r²SCAN gives CaAsP2 (P-1) (temperature: 300) a relative weight of four-phonon processes in the scattering of heat-conducting phonons at 300 K (r2SCAN Boltzmann transport) of 7.7 %, a phonon mean free path at 50% cumulative lattice thermal conductivity at 300 K (BTE, r2SCAN) of 21.6 nm and a κ_L(isotopically pure)/κ_L(natural) − 1 (r2SCAN, 300 K) of 0.4 %.
r²SCAN gives Sb1 Tc2 Ti1 (Fm3̄m) (temperature: 300) a relative weight of four-phonon processes in the scattering of heat-conducting phonons at 300 K (r2SCAN Boltzmann transport) of 8.8 % and a phonon mean free path at 50% cumulative lattice thermal conductivity at 300 K (BTE, r2SCAN) of 38.4 nm.
r²SCAN+rVV10 predicts that C3 Sc4 (I4̄3d) has a relative weight of four-phonon processes in the scattering of heat-conducting phonons at 300 K (r2SCAN Boltzmann transport) of 11.0 %.
r²SCAN predicts that Ti8Al4C3O (P63/mmc) (temperature: 300, grain: 20) has a relative weight of four-phonon processes in the scattering of heat-conducting phonons at 300 K (r2SCAN Boltzmann transport) of 8.1 % and a phonon mean free path at 50% cumulative lattice thermal conductivity at 300 K (BTE, r2SCAN) of 57.4 nm.
r²SCAN predicts that Ba1 O6 W2 (Cmcm) (temperature: 300) has a relative weight of four-phonon processes in the scattering of heat-conducting phonons at 300 K (r2SCAN Boltzmann transport) of 4.3 % and a phonon mean free path at 50% cumulative lattice thermal conductivity at 300 K (BTE, r2SCAN) of 19.4 nm.
r²SCAN+D4 gives Ge2 Te3 (P3̄1m) a relative weight of four-phonon processes in the scattering of heat-conducting phonons at 300 K (r2SCAN Boltzmann transport) of 6.0 % and a phonon mean free path at 50% cumulative lattice thermal conductivity at 300 K (BTE, r2SCAN) of 31.1 nm.
r²SCAN predicts that Er2 Ga1 Te1 (C2/m) (temperature: 300) has a relative weight of four-phonon processes in the scattering of heat-conducting phonons at 300 K (r2SCAN Boltzmann transport) of 6.4 % and a phonon mean free path at 50% cumulative lattice thermal conductivity at 300 K (BTE, r2SCAN) of 17.7 nm.
r²SCAN+rVV10 gives Ag2HgSnTe4 (I-4) (temperature: 300) a relative weight of four-phonon processes in the scattering of heat-conducting phonons at 300 K (r2SCAN Boltzmann transport) of 35.8 %, a phonon mean free path at 50% cumulative lattice thermal conductivity at 300 K (BTE, r2SCAN) of 17.5 nm and a relative increase in κ_ph at T = 300 K with all elements monoisotopic (r²SCAN including dispersion forces) of 0.2 %.
r²SCAN+rVV10 predicts that MnPt2Se6 (P-31m) (temperature: 300) has a relative weight of four-phonon processes in the scattering of heat-conducting phonons at 300 K (r2SCAN Boltzmann transport) of 4.0 % and a phonon mean free path at 50% cumulative lattice thermal conductivity at 300 K (BTE, r2SCAN) of 68.3 nm.
r²SCAN gives Cr1 Ge1 Li1 O4 (P4₁22) (temperature: 300) a relative weight of four-phonon processes in the scattering of heat-conducting phonons at 300 K (r2SCAN Boltzmann transport) of 2.0 % and a phonon mean free path at 50% cumulative lattice thermal conductivity at 300 K (BTE, r2SCAN) of 182.7 nm.
r²SCAN+D4 gives Ge3 Te4 (R3̄m) a relative weight of four-phonon processes in the scattering of heat-conducting phonons at 300 K (r2SCAN Boltzmann transport) of 9.9 % and a phonon mean free path at 50% cumulative lattice thermal conductivity at 300 K (BTE, r2SCAN) of 9.7 nm.
r²SCAN+rVV10 predicts that Cu2GeTe2S (Cc) (temperature: 300, grain: 20) has a relative weight of four-phonon processes in the scattering of heat-conducting phonons at 300 K (r2SCAN Boltzmann transport) of 10.9 % and a phonon mean free path at 50% cumulative lattice thermal conductivity at 300 K (BTE, r2SCAN) of 61.8 nm.